## LaIr2Ge2 in #129
r²SCAN results
mass density: 11.82 g/cm³
signed distance to the hull of all other phases (positive above): -60 meV/atom
D(E_F): 0.53 per eV per atom

## hexagonal zirconium(II) oxide
r²SCAN results
mass density: 6.92 g/cm³
signed distance to the hull of all other phases (positive above): -42 meV/atom
E_coh per atom: 7.17 eV per atom
D(E_F): 0.02 per eV per atom

## Ra2Pt in #166
r²SCAN results
mass density: 7.26 g/cm³
signed distance to the hull of all other phases (positive above): -62 meV/atom
E_coh per atom: 3.51 eV per atom
D(E_F): 0.41 per eV per atom

## PbHgF6 in R-3
r²SCAN results
mass density: 6.77 g/cm³
signed distance to the hull of all other phases (positive above): -11 meV/atom
E_coh per atom: 2.97 eV per atom

## corundum-type Mg4Nb2O9
r²SCAN results
mass density: 4.39 g/cm³
signed distance to the hull of all other phases (positive above): -16 meV/atom
E_coh per atom: 6.02 eV per atom

## dipotassium triselenide in #36
r2SCAN+rVV10 results
mass density: 3.51 g/cm³
signed distance to the hull of all other phases (positive above): -43 meV/atom
E_coh per atom: 2.95 eV per atom
experiment: density 3.31 g/cm³ (directly measured, not X-ray density)

## LiRh6BP3 in #187
PBE results
mass density: 8.31 g/cm³
signed distance to the hull of all other phases (positive above): 74 meV/atom
E_coh per atom: 5.41 eV per atom
D(E_F): 0.39 per eV per atom

## TiVZnB2 in #38
r²SCAN results
mass density: 5.86 g/cm³
signed distance to the hull of all other phases (positive above): 128 meV/atom
E_coh per atom: 5.30 eV per atom
D(E_F): 0.45 per eV per atom

## Hg3TaF6 in #162
rev-vdW-DF2 results
mass density: 8.58 g/cm³
D(E_F): 0.09 per eV per atom

## YPt2In7 in #139
r²SCAN results
mass density: 9.32 g/cm³
signed distance to the hull of all other phases (positive above): -12 meV/atom
E_coh per atom: 3.82 eV per atom
D(E_F): 0.30 per eV per atom

## CsSbO2 in C2/c
r2SCAN+rVV10 results
mass density: 5.16 g/cm³
signed distance to the hull of all other phases (positive above): -39 meV/atom
E_coh per atom: 4.00 eV per atom

## γ-copper monobromide
r²SCAN results
mass density: 5.27 g/cm³
E_coh per atom: 2.94 eV per atom
experiment: density 5.169 g/cm³ (zincblende, single crystal, 300 K, X-ray density), cohesive energy 133 kcal/mol (four-coordinate structure)

## Be5B in P63/mmc
r²SCAN results
mass density: 2.04 g/cm³
signed distance to the hull of all other phases (positive above): 178 meV/atom
E_coh per atom: 4.05 eV per atom
D(E_F): 0.21 per eV per atom
experiment: Be5B (phase not stated): density 2.1 g/cm³

## NaAlS2 in #166
r2SCAN+rVV10 results
mass density: 2.68 g/cm³
signed distance to the hull of all other phases (positive above): 17 meV/atom
E_coh per atom: 4.15 eV per atom

## TaO in Pm-3m
r²SCAN results
mass density: 13.17 g/cm³
signed distance to the hull of all other phases (positive above): 23 meV/atom
E_coh per atom: 7.56 eV per atom
D(E_F): 0.27 per eV per atom

## ScZrMoAl3 in #166
PBEsol results
mass density: 4.92 g/cm³
D(E_F): 0.69 per eV per atom

## YNi2IrPt2 in #65
r²SCAN results
mass density: 13.64 g/cm³
E_coh per atom: 5.88 eV per atom
D(E_F): 0.718 per eV per atom

## LiBrO3·H2O in #1
rev-vdW-DF2 results
mass density: 2.71 g/cm³

## zinc-blende cobaltous oxide
r²SCAN results
mass density: 5.46 g/cm³
signed distance to the hull of all other phases (positive above): 75 meV/atom
E_coh per atom: 4.90 eV per atom
experiment: CoO (Fm-3m): cohesive energy 911.8 kJ/mol, or 4.725 eV per atom (standard enthalpy of atomisation at 298 K); CoO (rock salt, Fm-3m): density 6.44 g/cm³ (303 K, X-ray density)

## K2NiSe2 in #71
r2SCAN+rVV10 results
mass density: 3.91 g/cm³
signed distance to the hull of all other phases (positive above): -10 meV/atom
E_coh per atom: 3.40 eV per atom

## SnB2O3F2 in #157
r²SCAN results
mass density: 4.47 g/cm³
signed distance to the hull of all other phases (positive above): -23 meV/atom
E_coh per atom: 5.76 eV per atom

## lithium zinc phosphide in #216
r2SCAN+rVV10 results
mass density: 3.73 g/cm³
signed distance to the hull of all other phases (positive above): -132 meV/atom
E_coh per atom: 2.93 eV per atom

## Zn3MoN4 in #31
r²SCAN results
mass density: 5.95 g/cm³
signed distance to the hull of all other phases (positive above): -129 meV/atom

## CaZrS2 in #166
r²SCAN results
mass density: 4.10 g/cm³
signed distance to the hull of all other phases (positive above): 187 meV/atom
E_coh per atom: 5.39 eV per atom
D(E_F): 0.50 per eV per atom